Computed values

NiO₆Sb₂ (P4₂/mnm) by r2SCAN+U+rVV10 → magnetic moment per atom 0.00 μ_B/atom
BaLu₂O₄ (Pnma) by r²SCAN → magnetic moment per atom 0.00 μ_B/atom
CuMoTi₂ (Fm3̄m) by r²SCAN → magnetic moment per atom 0.00 μ_B/atom
AlAsO₃ (R3̄) by optB86b-vdW → magnetic moment per atom 0.00 μ_B/atom
rock-salt ClRb by r2SCAN+rVV10 → magnetic moment per atom 0.00 μ_B/atom
Eu₂HgNi₂ (Cmmm) by r²SCAN (remark: the magnetic order is undecided) → magnetic moment per atom 2.77 μ_B/atom
Ge2S (Cmcm) by r2SCAN+D4 → magnetic moment per atom 0.00 μ_B/atom
Zn2Si2SbAs3 (C2) by r2SCAN+rVV10 → magnetic moment per atom 0.00 μ_B/atom
As₂Ba₂Ca₂O (I4/mmm) by r2SCAN+rVV10 → magnetic moment per atom 0.00 μ_B/atom
Al₂SSe₂ (Cc) by r2SCAN+rVV10 → magnetic moment per atom 0.00 μ_B/atom
GeTi₂Zr (Cmcm) by r²SCAN → magnetic moment per atom 0.00 μ_B/atom
C₃Hf₄Sb (P6₃/mmc) by r²SCAN → magnetic moment per atom 0.00 μ_B/atom
Ca₂Ni₇P₄ (Pmn2₁) by r²SCAN → magnetic moment per atom 0.00 μ_B/atom
Y11FeAl20O48 (F222) by r²SCAN (remark: the magnetic order is undecided) → magnetic moment per atom 0.06 μ_B/atom
In₂LaPd₄ (I4/mmm) by r²SCAN → magnetic moment per atom 0.00 μ_B/atom
1T'-TaTe₂ by rev-vdW-DF2 → magnetic moment per atom 0.00 μ_B/atom